Calculated properties

rev-vdW-DF2 predicts that orthorhombic MnTe₂ (Cmce) (+1.6% equibiaxial strain in (001)) (remark: doubtful) has a magnetocrystalline anisotropy (positive for an easy axis) of 0.836 meV/atom and a magnetocrystalline anisotropy per volume (positive for an easy axis) of 5.163 MJ/m³. DFT (PBEsol) predicts that orthorhombic RhCo₂Ni (Pmm2) (remark: doubtful: the differences between the cells may be largely numerical noise or rounding) has a magnetocrystalline anisotropy (positive for an easy axis) of -0.015 meV/atom and a magnetocrystalline anisotropy per volume (positive for an easy axis) of -0.205 MJ/m³. DFT-LDA gives cubic MoCo₄Pt (F4̄3m) (+3% equibiaxial strain in (001)) (remark: doubtful) a magnetocrystalline anisotropy (positive for an easy axis) of 0.003 meV/atom, a magnetocrystalline anisotropy per volume (positive for an easy axis) of 0.037 MJ/m³, an orbital moment of the most magnetic element of 0.035 μB, an energy relative to the unstrained cell of 29.98 meV/atom and a mean in-plane stress, positive in tension of 13.11 GPa. DFT (PBEsol) gives tetragonal Fe₄Rh (I4/m) (remark: doubtful) a magnetocrystalline anisotropy (positive for an easy axis) of 0.056 meV/atom. rVV10 predicts that trigonal Rh₅Co (P3̄m1) (-0.5% equibiaxial strain in (0001)) (remark: doubtful: differences from other cells or methods may come from unequal k-meshes, smearings or other settings) has a magnetocrystalline anisotropy (positive for an easy axis) of 0.025 meV/atom and a magnetocrystalline anisotropy per volume (positive for an easy axis) of 0.284 MJ/m³. DFT-LDA gives rhombohedral Sc₂FeCo₃ (R3̄m) (+0.8% equibiaxial strain in (0001)) (remark: doubtful) a magnetocrystalline anisotropy (positive for an easy axis) of -0.074 meV/atom, a magnetocrystalline anisotropy per volume (positive for an easy axis) of -0.935 MJ/m³, an orbital moment of the most magnetic element of 0.039 μB, an energy relative to the unstrained cell of 1.494 meV/atom and a mean in-plane stress, positive in tension of 2.309 GPa. WC predicts that tetragonal Cr₂Ru₃Sn (P4/mmm) (remark: doubtful) has a magnetocrystalline anisotropy (positive for an easy axis) of 0.059 meV/atom, a magnetocrystalline anisotropy per volume (positive for an easy axis) of 0.675 MJ/m³ and an orbital moment of the most magnetic element of 0.022 μB. DFT (PBEsol) predicts that FePt3 (I4/mmm) (-0.75% biaxial strain in the (001) plane) (remark: doubtful) has a magnetocrystalline anisotropy (positive for an easy axis) of -0.099 meV/atom and a magnetocrystalline anisotropy per volume (positive for an easy axis) of -1.119 MJ/m³. Measurements on FePt3 (chemically disordered, Fm-3m) find a magnetic anisotropy constant of 0.006 MJ/m³ (film, uniaxial Ku, disordered by ion irradiation).